Simulation summary

SiO2 on (1-100) 4H-SiC, C atom (bonded to 3 Si at 1.79 to 1.80 Å; 1.7 Å from the defect's centre; 0.4 Å into the 4H-SiC from the interface) at interstitial H (charge -1; 1.2 Å into the amorphous SiO2 from the interface) in a stack; PBEsol ΔSCF on HSE06 geometries (remark: atoms' shifts narrowly missed their lab check; one small model of the interface; its carriers may lie in a trap of the stack's own; the H stays a proton, with its electrons on the stack's own atoms); core-level C 1s binding-energy shift (relative to the same atom without the defect) -3.44 eV; initial-state part of the C 1s shift (relative to the same atom without the defect) -3.21 eV; final-state (screening) part of the C 1s shift (relative to the same atom without the defect) -0.23 eV
Sn(CH3)4 + CH3CH2OH → Sn(CH3CH2O)(CH3)3 + CH4 (gas-phase protonolysis); transition-state theory with Eckart tunneling on ωB97M-V//ωB97X-D3(BJ) (remark: this method missed its lab check on rates); log10 of the reaction probability per collision (100 °C, high-pressure limit) -23.1; log10 of the reaction probability per collision (200 °C, high-pressure limit) -19.4; log10 of the reaction probability per collision (300 °C, high-pressure limit) -16.8; log10 of the reaction probability per collision (400 °C, high-pressure limit) -15.0
sapphire (aluminium oxide), Y_Al-La_Al complex, charge +2, spin 1, about C1 symmetry, nucleus: O with 3 Al at 1.86 to 1.92 Å, 1 O at 2.11 Å and 1 La at 2.24 Å, 2.11 Å from the atom with the most spin; DD-PBE0 on HSE06 geometries; isotropic ¹⁷O hyperfine coupling a -38.0 MHz; axial ¹⁷O hyperfine coupling b (A∥ = a + 2b) -26.9 MHz; quadrupole coupling eQVzz/h of ¹⁷O -4.49 MHz; net spin on the atom (in its Voronoi cell) 0.310 electrons
interstitial H at the Σ3 (111)[1-10] symmetric tilt grain boundary in diamond-cubic Si, q = 0, 1 solute atom per 1.16 nm²; PBEsol (remark: not checked against measurements); segregation energy from an interstitial site in bulk Si (negative if bound) (most stable site) -0.05 eV